Calculated properties

According to r2SCAN+rVV10 with HSE06 band edges, the hexagonal LiPd (10-10)/rhombohedral CsGeI3 (11-20) interface, coincidence cell 2 (remark: this method failed a lab check: a barrier's change between two metals on one substrate) has a φBn of 0.476 eV and a φBp of 0.592 eV.

According to r2SCAN+rVV10 with HSE06 band edges, tetragonal CaHI (001) on cubic BaSnO3 (100), coincidence cell 3 has a valence band offset (CaHI relative to BaSnO3) of 0.0105 eV and a conduction band offset (CaHI relative to BaSnO3) of 1.34 eV.

According to r²SCAN, AlP (110) with an Os overlayer has a specific interfacial energy of 1.73 J m-2.

According to r2SCAN+rVV10 with HSE06 band edges, wurtz-stannite Cu2CdSiS4 (010) on trigonal HfSe2 (0001) has a valence band offset (Cu2CdSiS4 relative to HfSe2) of 0.0589 eV and a conduction band offset (Cu2CdSiS4 relative to HfSe2) of 1.42 eV.

At the r2SCAN+rVV10 level, the cubic AuZn (100)/cubic PbS (100) interface (remark: this method failed a lab check: work of separation) shows a work of separation W_sep of 0.973 J m-2.

At the r²SCAN level, Fe3Co2Al3 (No. 160) shows a modulus of rigidity (G) of 84 GPa and an E-modulus of 216 GPa.

At the r2SCAN+rVV10 level, the defect chalcopyrite ZnAl2Se4 (001)/cubic Si (100) interface, coincidence cell 2 shows a work of separation W_sep of 0.543 J m-2, a minimum distance across the interface d_min of 2.37 Å and an interfacial dipole of 0.121 eV.

At the r²SCAN level, AlTi4N3 (No. 194) shows a modulus of rigidity (G) of 164 GPa and an E-modulus of 391 GPa. When it is measured, the shear modulus is 127 GPa and the Young's modulus is 310 GPa.

According to r2SCAN+rVV10 with HSE06 band edges, pyrite-type RuSe2 (100) on cubic CdS (110), coincidence cell 2 has a valence band offset (RuSe2 relative to CdS) of 0.396 eV and a conduction band offset (RuSe2 relative to CdS) of -0.488 eV.

According to r2SCAN+rVV10 with HSE06 band edges, the cubic TiN (100)/tetragonal Ca4As2O (001) interface (remark: this method failed a lab check: a barrier's change between two metals on one substrate) has a φBn of 0.560 eV and a φBp of 1.30 eV.

At the r2SCAN+rVV10 level, single-layer GaTe in contact with Cu3Au (111) shows an unrelaxed interfacial cleavage energy of 0.739 J m-2, a height of the monolayer above the substrate surface of 2.60 Å, a contact work function of 4.87 eV and a ΔE_vac on adding the sheet of -0.778 eV.

At the r2SCAN+rVV10 level, the cubic BaSe (100)/HfO2 (001) [Pbca] interface shows a work of separation W_sep of 0.948 J m-2, a minimum distance across the interface d_min of 2.58 Å and an interfacial dipole of -2.09 eV.

At the r2SCAN+rVV10 with HSE06 band edges level, orthorhombic CsS (011) on cubic Ge (110) shows a valence band offset (CsS relative to Ge) of -0.906 eV and a conduction band offset (CsS relative to Ge) of 1.13 eV.

According to r2SCAN+rVV10, F-43m AgI(100) on I4/mmm Na4OI2(001) has a work of separation W_sep of 0.313 J m-2, a minimum distance across the interface d_min of 2.96 Å and an interfacial dipole of 0.674 eV.

According to r²SCAN, Pd7AuAs2 (No. 139) has a formation energy per atom of -0.29 eV atom⁻¹.

According to r2SCAN+rVV10, Pm-3n Nb3Au(111) on Pmn21 AgCu2PS4(010) (remark: this method failed a lab check: work of separation) has a work of separation W_sep of 3.10 J m-2.

According to r2SCAN+rVV10 with HSE06 band edges, BiOCl on Bi2Te2S has a conduction band offset (BiOCl relative to Bi2Te2S) of 0.225 eV.

At the r2SCAN+rVV10 with HSE06 band edges level, the monoclinic TaAs2 (100)/γ-Sr2GeSe4 (010) interface (remark: this method failed a lab check: a barrier's change between two metals on one substrate) shows a φBn of 1.42 eV and a φBp of 1.21 eV.

According to r²SCAN, Hf2CN (No. 166) has a ρ of 13.19 g/cm^3, a decomposition energy (negative if stable) of 9 meV/atom, an atomisation energy per atom of 7.84 eV atom⁻¹ and a DOS at the Fermi level of 0.22 per eV per atom.

At the r2SCAN+rVV10 level, the B2 TiTc (100)/orthorhombic SrCO3 (001) interface shows a minimum distance across the interface d_min of 2.16 Å and an interfacial dipole of 3.64 eV.

At the r2SCAN+rVV10 level, F-43m GaN(110) on Fd-3m MgAl2O4(110) shows a work of separation W_sep of 1.81 J m-2, a minimum distance across the interface d_min of 1.84 Å and an interfacial dipole of 0.644 eV.

According to r2SCAN+rVV10 with HSE06 band edges, the hexagonal Ti2AlC (0001)/orthorhombic SnS (100) interface (remark: this method failed a lab check: a barrier's change between two metals on one substrate) has a φBn of 0.550 eV and a φBp of 0.679 eV.

According to r²SCAN, CaTc/amorphous HfO2 (remark: a learned potential made the glass; this method failed a lab check: effective work function on HfO₂) has a WF_eff of 3.24 eV.

At the r2SCAN+rVV10 level, the trigonal SnS2 (0001)/trigonal CaMg2Bi2 (0001) interface shows a work of separation W_sep of 0.483 J m-2, a minimum distance across the interface d_min of 2.59 Å and an interfacial dipole of 1.23 eV.